Computed values

Calculations on the reaction Hf* + ZrCl4(g) → [1 Zr in Hf's place]* + HfCl4(g) at a top Hf atom (originally bonded to 5 O) on bare amorphous HfO2 (1.19 nm² cell) with HSE06-D3(BJ)//r²SCAN+rVV10 (remark: not checked against measurements; one patch of a glass that a learned potential made) yield a reaction energy of the conversion of -0.06 eV. Calculations on the reaction Ti* + TaCl5(g) → [1 Ta in Ti's place, with 1 Cl adsorbed]* + TiCl4(g) at a top Ti atom (originally bonded to 5 O) on adsorbate-free anatase TiO2(101) (1.55 nm² supercell) with ωB97M-V//r²SCAN+rVV10 (remark: not checked against measurements) yield a reaction energy of the conversion of -1.20 eV. Calculations on the reaction Sn* + ZrCl4(g) → [1 Zr in Sn's place]* + SnCl4(g) at a top Sn atom (originally bonded to 5 O) on adsorbate-free rutile-type SnO2(110) (1.29 nm² supercell) with ωB97M-V//r²SCAN+rVV10 (remark: not checked against measurements; sensitive to the slab's thickness) yield a reaction energy of the conversion of -1.17 eV. With rev-vdW-DF2//r²SCAN+rVV10, we obtain for the reaction In* + SiCl4(g) → [1 Si in In's place, with 1 Cl adsorbed]* + InCl3(g) at a top In atom (originally bonded to 5 O) on clean (111) surface of bixbyite In2O3 (1.78 nm² supercell) (remark: not checked against measurements) a reaction energy of the conversion of -1.85 eV. With r²SCAN+rVV10, we obtain for the reaction Si* + 2 BCl3(g) → [2 B in Si's place, with 2 Cl adsorbed]* + SiCl4(g) at a top Si atom (originally bonded to 4 O) on amorphous SiO2 with a free OH coverage of 1.4 per nm² (1.45 nm² supercell) (remark: not checked against measurements; a state may be metastable; one patch of a glass that a learned potential made; the site is in a strained three-membered ring; the surface is metastable, as it has a lower form) a reaction energy of the conversion of -3.16 eV. Calculations on the reaction Zr* + 2 AlCl3(g) → [2 Al in Zr's place, with 2 Cl adsorbed]* + ZrCl4(g) at a top Zr atom (originally bonded to 6 O) on m-ZrO2(-111), clean surface (1.33 nm² supercell) with ωB97M-V//r²SCAN+rVV10 (remark: not checked against measurements) yield a reaction energy of the conversion of -3.21 eV. Calculations on the reaction Mn* + Zn(CH3)2(g) → [1 Zn in Mn's place]* + Mn(CH3)2(g) at a top Mn atom (originally bonded to 5 O) on adsorbate-free MnO(100) (1.35 nm² supercell) with RPBE//r²SCAN+rVV10 (remark: not checked against measurements) yield a reaction energy of the conversion of 2.13 eV. Calculations on the reaction Ga* + 2 Zn(CH3)2(g) → [2 Zn in Ga's place, with 1 CH3 adsorbed]* + Ga(CH3)3(g) at a top Ga atom (originally bonded to 3 O) on bare (010) face of beta-phase Ga2O3 (1.37 nm² supercell) with ωB97M-V//r²SCAN+rVV10 (remark: not checked against measurements; the surface is metastable, as it has a lower form) yield a reaction energy of the conversion of -2.73 eV. Calculations on the reaction Al* + BCl3(g) → [1 B in Al's place]* + AlCl3(g) at a top Al atom (originally bonded to 3 O) on bare amorphous Al2O3 (1.11 nm² cell) with ωB97M-V//r²SCAN+rVV10 (remark: not checked against measurements; one patch of a glass that a learned potential made) yield a reaction energy of the conversion of -1.46 eV. Calculations on the reaction La* + SiBr4(g) → [1 Si in La's place, with 1 Br adsorbed]* + LaBr3(g) at a top La atom (originally bonded to 6 O) on bare hexagonal La2O3(0001) (1.20 nm² cell) with HSE06-D3(BJ)//r²SCAN+rVV10 (remark: not checked against measurements) yield a reaction energy of the conversion of -1.80 eV. With ωB97M-V//r²SCAN+rVV10, we obtain for the reaction Ni* + SiCl4(g) → [1 Si in Ni's place, with 2 Cl adsorbed]* + NiCl2(g) at a top Ni atom (originally bonded to 5 O) on adsorbate-free NiO(100) (1.38 nm² supercell) (remark: not checked against measurements) a reaction energy of the conversion of -0.71 eV. With ωB97M-V//r²SCAN+rVV10, we obtain for the reaction Ca* + BCl3(g) → [1 B in Ca's place, with 1 Cl adsorbed]* + CaCl2(g) at a top Ca atom (originally bonded to 5 O) on adsorbate-free CaO(100) (1.37 nm² supercell) (remark: not checked against measurements) a reaction energy of the conversion of -1.29 eV. Calculations on the reaction Y* + TaCl5(g) → [1 Ta in Y's place, with 2 Cl adsorbed]* + YCl3(g) at a top Y atom (originally bonded to 5 O) on clean (111) surface of bixbyite Y2O3 (1.94 nm² supercell) with RPBE//r²SCAN+rVV10 (remark: not checked against measurements) yield a reaction energy of the conversion of -4.27 eV.